crystal; symmetry; system; functional; result
ordered Mg0.4Zn0.6S0.4Te0.6; No. 44; -; DFT-PBEsol; atomic volume 25.8 Å³ per atom
CaNbOsGa; No. 216; -; PET-MAD-S 1.6+D3(BJ) (machine-learned potential); enthalpy of formation -0.06 eV atom⁻¹
Ni2PdS4; No. 65; at 6 GPa; DFT-HSE06; density of states within about 0.2 eV of the Fermi energy 0.378 states/eV per atom
CaRh2TlSn; No. 107; at 5 GPa; DFT-r2SCAN; density of states within about 0.2 eV of the Fermi energy 0.398 states/eV per atom